Calculated properties

- K2CrH5 in P4/mmm, tetragonal: HSE06 hybrid DFT calculated direct gap Eg^dir 4.15 eV
- Cr2MnAuN in Pmm2, orthorhombic: r2SCAN meta-GGA C44 83.2 GPa, C55 76.1 GPa, C66 80.8 GPa
- CaNpO2Br in P21/m, monoclinic: r2SCAN meta-GGA nearest-neighbour Np–O distance 2.17 Å, nearest-neighbour Ca–O distance 2.27 Å, nearest-neighbour Ca–Br distance 3.08 Å
- Rh4Zn3Al in P4/mmm, tetragonal: r2SCAN meta-GGA interband contribution to ε2 at 0.5 eV 36, interband contribution to ε2 at 0.75 eV 17, interband contribution to ε2 at 1 eV 15, interband contribution to ε2 at 1.25 eV 12, interband contribution to ε2 at 1.5 eV 11, interband contribution to ε2 at 2 eV 13
- Tl3Mg2SnCl9 in P-3m1: r2SCAN+rVV10 EFG Vzz (Mg) 0.106 ×10²¹ V/m², (Vxx − Vyy)/Vzz at the Mg site 0.00, Mg quadrupolar coupling magnitude 0.510 MHz, highest NQR transition frequency for Mg 0.153 MHz, EFG Vzz (Sn) -2.29 ×10²¹ V/m², (Vxx − Vyy)/Vzz at the Sn site 0.00
- Na6CoBr6Cl2 in R-3m, rhombohedral: r2SCAN+U+rVV10 Co 3d orbital occupancy per atom 7.3, centre of gravity of the occupied Co 3d states with respect to the top of the valence band -3.15 eV, Br 4p orbital occupancy per atom 5.7, centre of gravity of the occupied Br 4p states with respect to the top of the valence band -1.37 eV, Cl 3p orbital occupancy per atom 5.8, centre of gravity of the occupied Cl 3p states with respect to the top of the valence band -1.49 eV
- Mn3Sn2V(PO4)6 in R3, rhombohedral: r2SCAN+U effective density of states at the valence band edge at room temperature 2.2e+20 per cm³, energy separation to the next valence band of the same spin 0.21 eV, depth of the opposite-spin valence-band top below the VBM 0.77 eV
- Mg4AgIn5 in P4/mmm, tetragonal: r2SCAN meta-GGA spectral extent of optical hyperbolicity 0.00 eV, mean interband ε″ (800–2500 nm) 36